{"formula": "Hf24GaGe15", "sg": "Imm2", "xc": "r2SCAN meta-GGA", "formation energy from the elements [eV atom⁻¹]": -0.74}